DFT results

## cubic Ga₂LiRu (Fm-3m)
DFT (r2SCAN) results
average DOS within approximately ±0.2 eV of the Fermi level: 0.416 states/eV per atom
Fermi-surface average of vF: 7.174 10⁵ m/s